First-principles data

r²SCAN predicts that CuRu4Ta3 (Pmmm) (-2% uniaxial strain along [001]) has a maximum distance from Ta to its first-shell neighbors of 3.272 Å and an average lateral strain of 0.684 %.
r²SCAN gives Ta2O5 (C2/m) (+2.4% uniaxial strain along [100]) a maximum distance from Ta to its first-shell neighbors of 2.085 Å and an average lateral strain of 0.030 %.
r2SCAN+D3(BJ) gives Mo4TaSe10 (P1) (at 3 GPa) a maximum distance from Ta to its first-shell neighbors of 2.556 Å and a change in cell volume of -5.371 %.